the Mg(0001)/BaZrO$_3$(100) interface was studied in r2SCAN+rVV10, where its d$_{min}$ (film–substrate) equals 2.14 angstrom and its interface dipole potential step ΔV equals 1.75 eV.
Within r2SCAN+rVV10, the fcc Co(111)/MnTe(10$\bar{1}$2) interface is found to have a d$_{min}$ (film–substrate) of 2.56 angstrom and an interface dipole potential step ΔV of 1.31 eV.
Within r2SCAN+rVV10, the Ir(111)/BaS(100) interface is found to have a d$_{min}$ (film–substrate) of 2.37 angstrom and an interface dipole potential step ΔV of 2.89 eV.
Cmcm SrSn(010) on I4/mcm KN3(101) was studied in r2SCAN+rVV10, where its d$_{min}$ (film–substrate) equals 2.62 angstrom and its interface dipole potential step ΔV equals -0.127 eV.
Within r2SCAN+rVV10, the Al(110)/Si$_3$Ge(112) [diamond structure (110)] interface, lattice match 4 is found to have a d$_{min}$ (film–substrate) of 2.45 angstrom and an interface dipole potential step ΔV of -0.613 eV.
Within r2SCAN+rVV10, Fm-3m Ir(100) on Imma Zn2SnO4(001) [spinel (100)] is found to have a d$_{min}$ (film–substrate) of 2.14 angstrom.
the LaTaO$_4$(001)/trigonal SiO$_2$(10$\bar{1}$0) interface was studied in r2SCAN+rVV10, where its d$_{min}$ (film–substrate) equals 1.60 angstrom.
Pm-3m CoGa(110) on Fm-3m BaTe(100), fit 2 was studied in r2SCAN+rVV10, where its d$_{min}$ (film–substrate) equals 2.72 angstrom and its interface dipole potential step ΔV equals 1.96 eV.
Within r2SCAN+rVV10, the ZrSi$_2$(010)/rhombohedral GeTe(11$\bar{2}$0) interface is found to have a d$_{min}$ (film–substrate) of 2.44 angstrom and an interface dipole potential step ΔV of -1.04 eV.
the Ag(110)/ScAlO$_3$(001) interface, lattice match 4 was studied in r2SCAN+rVV10, where its d$_{min}$ (film–substrate) equals 2.26 angstrom and its interface dipole potential step ΔV equals 0.00875 eV.
P63/mmc Ti2AlC(0001) on I4/mmm Th2N2Te(103) was studied in r2SCAN+rVV10, where its d$_{min}$ (film–substrate) equals 2.10 angstrom and its interface dipole potential step ΔV equals 2.20 eV.
Within r2SCAN+rVV10, the MgSe(100)/Ge(100) interface is found to have a d$_{min}$ (film–substrate) of 2.74 angstrom and an interface dipole potential step ΔV of -1.09 eV.